Calculated properties

| formula | space group | case | functional | result |
|---|---|---|---|---|
| CaSc2Cu3 | P4/mmm | - | DFT (PBEsol) | softest optical mode frequency at q = 0 (negative if unstable) 79.83 cm⁻¹ |
| InLa2MgN | P4/mmm, no. 123 | - | HSE06 hybrid DFT | softest optical mode frequency at q = 0 (negative if unstable) 39.02 cm⁻¹ |
| Co4NbSc | F-43m, no. 216 | +1% biaxial strain in the (110) plane | r2SCAN meta-GGA | softest optical mode frequency at q = 0 (negative if unstable) 81.25 cm⁻¹ |
| S2Ti | P63mc, no. 186 | +2.4% biaxial strain in the (0001) plane, other dimensions held | rVV10 | softest optical mode frequency at q = 0 (negative if unstable) 20.50 cm⁻¹ |
| Au2Cl2CsI | P21/m, no. 11 | - | HSE06 hybrid DFT | softest optical mode frequency at q = 0 (negative if unstable) -54.10 cm⁻¹ |
| ordered SrTe0.25Se0.75 | R-3m, no. 166 | - | r2SCAN meta-GGA | softest optical mode frequency at q = 0 (negative if unstable) 56.81 cm⁻¹; relative permittivity εr (electronic contribution, averaged over directions) 4.888; orientationally averaged refractive index in the long-wavelength limit 2.211; Δn (ne − no) -0.007 |
| BeCd2S3 | Cmc21, no. 36 | - | DFT (PBEsol) | softest optical mode frequency at q = 0 (negative if unstable) 53.01 cm⁻¹; relative permittivity εr (electronic contribution, averaged over directions) 6.038; orientationally averaged refractive index in the long-wavelength limit 2.457 |
| BaGaInPd | R3m, no. 160 | - | HSE06 hybrid DFT | softest optical mode frequency at q = 0 (negative if unstable) 69.49 cm⁻¹ |
| NbNi | P4/mmm, no. 123 | on the lattice of VNi | DFT-LDA | softest optical mode frequency at q = 0 (negative if unstable) 244.7 cm⁻¹ |
| F6O2Rh | P-1, no. 2 | at 4 GPa | r²SCAN+D3(BJ) | softest optical mode frequency at q = 0 (negative if unstable) 85.91 cm⁻¹ |
| ordered SnS0.25Se0.5Te0.25 | C2/m, no. 12 | - | r2SCAN meta-GGA | softest optical mode frequency at q = 0 (negative if unstable) -76.72 cm⁻¹ |
| ordered Hf0.5Zr0.5SSe | Cm, no. 8 | +3% uniaxial strain along [010] | PET-MAD-S 1.6+D3(BJ) (machine-learned potential) | softest optical mode frequency at q = 0 (negative if unstable) 61.12 cm⁻¹ |